{"compound": "Cu", "space_group": "Fm-3m", "system": "interstitial-substitutional O-S pair (S on the Cu site), 108-atom host supercell, defects separated by 2.64 Å, no host atom adjacent to both, 5 copper atoms next to the oxygen", "method": "RPBE on rescaled r2SCAN geometries", "remark": "not checked against measurements", "binding energy of the complex (positive if association is favoured) [eV]": 0.253}